DFT results

Crystal, Space group, System, Functional, Remark, Result
C-type yttria, -, "F–Ge complex (F(O)–Ge(Y)), charge +2, on the Y site with 6 O at 2.25 to 2.33 Å, atom: O with 1 Ge at 1.80 Å and 3 Y at 2.41 to 2.46 Å, 1.8 Å from the defect", PBEsol ΔSCF on r2SCAN geometries, such values missed their lab check, core-level O 1s binding-energy shift (relative to the perfect crystal) 1.57 eV
uncovered (110) face of tungsten, -, "O atom (bonded to 2 H, and to W of the surface) of intact adsorbed H2O, adsorbate coverage of 0.88 per nm²", PBEsol ΔSCF on r2SCAN+rVV10 geometries, not checked against measurements, "core-level O 1s binding-energy shift (relative to O bonded to 2 H in gaseous H2O, after adding the adsorbate-free surface's work function) -1.31 eV"
amorphous In-Ga-Zn oxide (In:Ga:Zn = 2:3:1), -, "O atom (neighbours Ga at 1.76 Å (which has 3 O), In at 2.06 Å (6 O), Zn at 2.17 Å (5 O); 3.11 Å from the defect) at an O vacancy (charge +2; the missing O was bonded to 2 In and 2 Ga; nearest metals Ga at 2.4 Å, In at 2.5 Å, Ga at 2.6 Å, In at 2.9 Å and In at 3.6 Å)", r2SCAN ΔSCF, "not checked against measurements; a learned potential made the glass; without the cell's charged background, about 0.2 eV higher per unit of positive charge", core-level O 1s binding-energy shift (relative to its element's mean in the defect-free film) 0.10 eV
clean cubic TaN(100) in a distorted geometry, -, "O atom (bonded to H and C, and to Ta of the surface) of intact adsorbed CF3COOH, adsorbate coverage of 0.65 per nm²", r2SCAN ΔSCF on r2SCAN+rVV10 geometries, "not checked against measurements; the thin slab distorts; the surface is metastable, as it has a lower form; the slab is probably too thin, so it may be 0.4 eV off", "core-level O 1s binding-energy shift (relative to O bonded to H and C in gaseous CF3COOH, after adding the adsorbate-free surface's work function) -4.74 eV; initial-state part of the O 1s shift (relative to O bonded to H and C in gaseous CF3COOH, after adding the adsorbate-free surface's work function) -1.57 eV; final-state (screening) part of the O 1s shift (relative to O bonded to H and C in gaseous CF3COOH, after adding the adsorbate-free surface's work function) -3.17 eV"
amorphous 3:1:1 indium-gallium-zinc oxide, -, "O atom (neighbours Ga at 1.94 Å (which has 4 O), Zn at 2.06 Å (4 O), In at 2.20 Å (5 O), In at 2.40 Å (5 O); 2.63 Å from the defect) at an O vacancy (charge +2; the missing O was bonded to 3 In; nearest metals In at 2.2 Å, In at 2.5 Å, In at 3.1 Å, Ga at 3.5 Å and In at 3.5 Å)", HSE06 ΔSCF on r2SCAN geometries, "not checked against measurements; a learned potential made the glass; without the cell's charged background, about 0.2 eV higher per unit of positive charge", core-level O 1s binding-energy shift (relative to its element's mean in the defect-free film) 0.65 eV
amorphous In-Ga-O with In:Ga = 3:1, -, "O atom (neighbours Ga at 1.97 Å (which has 5 O), In at 2.24 Å (4 O), In at 2.24 Å (6 O), In at 2.28 Å (5 O); 2.61 Å from the defect) at an O vacancy (charge 0; the missing O was bonded to 3 In and 1 Ga; nearest metals In at 1.7 Å, In at 2.0 Å, Ga at 2.4 Å, In at 2.7 Å and In at 3.6 Å)", LAK ΔSCF on r2SCAN geometries, not checked against measurements; a learned potential made the glass, core-level O 1s binding-energy shift (relative to its element's mean in the defect-free film) 0.24 eV
amorphous Ga-Zn oxide (Ga:Zn = 1:1), -, "O atom (neighbours Ga at 1.82 Å (which has 4 O), Ga at 1.83 Å (4 O), Zn at 2.05 Å (3 O); 2.93 Å from the defect) at an O vacancy holding two H (charge 0; as two H on metals; the missing O was bonded to 2 Ga and 1 Zn; nearest metals Ga at 1.7 Å, Ga at 2.0 Å, Zn at 2.4 Å, Zn at 3.0 Å and Zn at 3.3 Å)", HSE06 ΔSCF on r2SCAN geometries, not checked against measurements; a learned potential made the glass, core-level O 1s binding-energy shift (relative to its element's mean in the defect-free film) 0.36 eV
m-hafnia, -, "La–H complex (La(Hf)–H(i)), charge 0, atom: O with 2 Hf at 1.98 to 2.10 Å and 1 La at 2.24 Å, 2.2 Å from the defect", HSE06 ΔSCF on r2SCAN geometries, such values missed their lab check, core-level O 1s binding-energy shift (relative to the same site in the perfect crystal) -0.38 eV; core-level O 1s binding-energy shift (relative to the mean over O's sites in the perfect crystal) -0.64 eV
monoclinic ZrO2, P21/c, "C on O's site next to Ca on Zr's site, charge -2, on the O site with 3 Zr at 2.05 to 2.16 Å, atom: O with 2 Zr at 1.98 to 2.11 Å and 1 Ca at 2.22 Å, 2.2 Å from the defect", r2SCAN ΔSCF, such values missed their lab check, core-level O 1s binding-energy shift (relative to the same site in the perfect crystal) -0.79 eV; core-level O 1s binding-energy shift (relative to the mean over O's sites in the perfect crystal) -1.02 eV; initial-state part of the O 1s shift (relative to the same site in the perfect crystal) -0.79 eV; final-state (screening) part of the O 1s shift (relative to the same site in the perfect crystal) 0.00 eV
SiO2 on 4H-SiC(11-20), -, O atom (bonded to 2 Si at 1.58 to 1.59 Å with an angle of 161°; 4.7 Å from the defect's centre; 4.9 Å into the amorphous SiO2 from the interface) at an O vacancy (charge 0; 2.0 Å into the amorphous SiO2 from the interface) in a stack, r2SCAN ΔSCF on HSE06 geometries, atoms' shifts narrowly missed their lab check; one small model of the interface, core-level O 1s binding-energy shift (relative to the mean line inside the amorphous SiO2 without the defect) -0.04 eV
α-cristobalite SiO2(101) with 4.9 single silanols per nm², -, "O atom (in C3H9O4Si; bonded to O and Si) of the adsorbed product of the step O-SiMe2(OMe)* + O3 → O-SiMe(OMe)(OOOMe)* (earlier: SiMe2(OMe)2 binds at O-H and loses OMe as MeOH), coverage 0.61 per nm²", r2SCAN ΔSCF on r2SCAN+rVV10 geometries, "not checked against measurements; the product may have lower forms; less sure, as electrons probably drifted into a level that the hole pulls down", core-level O 1s binding-energy shift (relative to O bonded to O in gaseous O3) -2.87 eV; final-state (screening) part of the O 1s shift (relative to O bonded to O in gaseous O3) -1.67 eV
amorphous In-Zn-O with In:Zn = 1:3, -, "O atom (neighbours Zn at 1.93 Å (which has 4 O), Zn at 2.03 Å (4 O), Zn at 2.11 Å (4 O), In at 2.15 Å (5 O); 2.37 Å from the defect) at an O vacancy with one H 3.5 Å away (charge -1; as H on metal; the missing O was bonded to 1 In and 3 Zn; the metals nearest to the vacant site are Zn at 1.5 Å, Zn at 2.0 Å, Zn at 2.1 Å, In at 2.1 Å and In at 3.5 Å)", LAK ΔSCF on r2SCAN geometries, "not checked against measurements; a learned potential made the glass; it may ionize in a larger cell; metals trap two of the electrons, and in HSE06 such forms are almost never as stable as charge +1; without the cell's charged background, about 0.2 eV higher per unit of positive charge", core-level O 1s binding-energy shift (relative to its element's mean in the defect-free film) -0.33 eV
amorphous Al2O3 between Mo(110) electrodes with 6.2 more O per nm², -, O atom (bonded to 2 Al at 1.81 to 1.84 Å and 1 Mo at 2.16 Å; 2.7 Å from the defect's centre; 1.9 Å into the amorphous Al2O3 from the electrode's outer plane) at interstitial O (1.1 Å outside the electrode's outer plane) in a stack, LAK ΔSCF on r2SCAN geometries, "atoms' shifts narrowly missed their lab check; one small model of the interface; the stack has a lower, rebuilt form", core-level O 1s binding-energy shift (relative to the same atom without the defect) -0.28 eV
a-Al2O3-coated a-InGaZnO4, -, O atom (bonded to 2 Ga at 1.89 to 1.97 Å and 1 Zn at 2.03 Å; 2.3 Å from the defect's centre; 2.3 Å into the amorphous InGaZnO4 from the interface) at N on O's site with added H (charge 0; 0.7 Å into the amorphous InGaZnO4 from the interface) in a stack, HSE06 ΔSCF, atoms' shifts narrowly missed their lab check; one small model of the interface; includes a wider rearrangement of the stack, core-level O 1s binding-energy shift (relative to the mean line inside the amorphous InGaZnO4 without the defect) -0.55 eV
monolayer WSe2 capped with amorphous Al2O3, -, O atom (bonded to 1 H at 0.96 Å and 1 Al at 1.76 Å with an angle of 111°; 2.9 Å from the defect's centre; 0.9 Å into the amorphous Al2O3 from the interface) at an O dangling bond (backed by one Al) (charge -1; 1.7 Å into the amorphous Al2O3 from the interface) in a stack, r2SCAN ΔSCF on HSE06+D3(BJ) geometries, atoms' shifts narrowly missed their lab check; one small model of the interface; includes a wider rearrangement of the stack; a bond of the stack has broken; the defect has rebonded away from its first site, core-level O 1s binding-energy shift (relative to the mean line inside the amorphous Al2O3 without the defect) -1.45 eV
"dimerized Ge(100) (2×1) with a monolayer of H, one on each dimer atom", -, "O atom (bonded to 2 Ge of the surface) of reacted RuO4 (split into GeHO3Ru (with GeH from the slab, on Ge) and O (on Ge)), adsorbate coverage of 0.78 per nm²", PBEsol ΔSCF on r2SCAN+rVV10 geometries, not checked against measurements; other products may be lower, core-level O 1s binding-energy shift (relative to O bonded to Ru in gaseous RuO4) -4.92 eV
amorphous In-Zn-O with In:Zn = 1:5, -, "O atom (of a hydroxyl; neighbours Zn at 1.91 Å (which has 4 O), Zn at 1.94 Å (4 O), Zn at 2.13 Å (5 O); H at 0.994 Å; 0.99 Å from the defect) at interstitial H (charge -1; as a hydroxyl; nearest metals Zn at 2.0 Å, Zn at 2.3 Å, Zn at 2.5 Å, Zn at 2.5 Å and Zn at 2.8 Å)", HSE06 ΔSCF on r2SCAN geometries, "a learned potential made the glass; it may ionize in a larger cell; metals trap two of the electrons, and in HSE06 such forms are almost never as stable as charge +1; without the cell's charged background, about 0.2 eV higher per unit of positive charge", core-level O 1s binding-energy shift (relative to its element's mean in the defect-free film) 1.00 eV
amorphous Ga-Zn-O with Ga:Zn = 1:5, -, "O atom (neighbours Ga at 1.83 Å (which has 4 O), Zn at 2.04 Å (4 O), Zn at 2.08 Å (4 O), Zn at 2.23 Å (5 O); 3.88 Å from the defect) at an O vacancy (charge +2; the missing O was bonded to 4 Zn; nearest metals Zn at 1.6 Å, Zn at 1.9 Å, Zn at 2.2 Å, Zn at 2.5 Å and Zn at 3.1 Å)", LAK ΔSCF on r2SCAN geometries, "not checked against measurements; a learned potential made the glass; includes a lasting rearrangement of the glass; without the cell's charged background, about 0.2 eV higher per unit of positive charge", core-level O 1s binding-energy shift (relative to its element's mean in the defect-free film) -0.11 eV
SiO2 on (001)-oriented Si, -, "O atom (bonded to 2 Si at 1.61 to 1.63 Å with an angle of 147°; 3.1 Å from the defect's centre; 1.0 Å into the Si from the interface) at a Si dangling bond (backed by three Si, a model of the Pb1 centre) with B in place of the Si (charge 0; 1.1 Å into the Si from the interface) in a stack", r2SCAN ΔSCF on HSE06 geometries, atoms' shifts narrowly missed their lab check; one small model of the interface, core-level O 1s binding-energy shift (relative to the same atom without the defect) -0.18 eV
amorphous 1:2:1 indium-gallium-zinc oxide, -, "O atom (neighbours Ga at 1.83 Å (which has 4 O), Zn at 1.92 Å (4 O), Ga at 1.97 Å (4 O), Zn at 2.37 Å (5 O); 2.63 Å from the defect) at interstitial H (charge -1; as H on metal; nearest metals Ga at 1.6 Å, Ga at 2.7 Å, Ga at 2.9 Å, Zn at 3.2 Å and Zn at 3.4 Å)", HSE06 ΔSCF on r2SCAN geometries, "not checked against measurements; a learned potential made the glass; usually not the lowest form at this charge; without the cell's charged background, about 0.2 eV higher per unit of positive charge", core-level O 1s binding-energy shift (relative to its element's mean in the defect-free film) 0.25 eV
amorphous In-Ga-Zn oxide (In:Ga:Zn = 10:1:1), -, "O atom (of a hydroxyl; neighbours In at 2.14 Å (which has 5 O), In at 2.20 Å (6 O); H at 0.977 Å; 0.98 Å from the defect) at interstitial H (charge +1; as a hydroxyl; nearest metals In at 2.6 Å, Ga at 2.7 Å, In at 2.7 Å, In at 3.3 Å and In at 3.4 Å)", HSE06 ΔSCF on r2SCAN geometries, "a learned potential made the glass; includes a lasting rearrangement of the glass; without the cell's charged background, about 0.2 eV higher per unit of positive charge", core-level O 1s binding-energy shift (relative to its element's mean in the defect-free film) 1.55 eV
bare Ir(111), -, "O atom (bonded to C and Ti, and to Ir of the surface; one of 3 alike) of intact adsorbed Ti(OMe)4, coverage 0.98 per nm²", RPBE ΔSCF on r2SCAN+rVV10 geometries, not checked against measurements, "core-level O 1s binding-energy shift (relative to O bonded to C and Ti in gaseous Ti(OMe)4, after adding the adsorbate-free surface's work function) -0.50 eV"
uncovered (111) face of copper, -, "O atom (bonded to C and Ti, and to Cu of the surface; one of 3 alike) of intact adsorbed Ti(OiPr)4, adsorbate coverage of 0.67 per nm²", PBEsol ΔSCF on r2SCAN+rVV10 geometries, not checked against measurements, "core-level O 1s binding-energy shift (relative to O bonded to C and Ti in gaseous Ti(OiPr)4, after adding the adsorbate-free surface's work function) 0.18 eV"
ZrO2/SiO2 gate stack on Si(001), -, O atom (bonded to 2 Si at 1.61 to 1.70 Å with an angle of 160°; 1.7 Å from the defect's centre; at the Si/SiO2 interface at the channel's lower face) at a Si dangling bond (backed by two Si and one O) (charge -1; 0.1 Å into the Si from the Si/SiO2 interface at the channel's lower face) in a stack, r2SCAN ΔSCF on HSE06 geometries, atoms' shifts narrowly missed their lab check; one small model of the interface, core-level O 1s binding-energy shift (relative to the same atom without the defect) -1.03 eV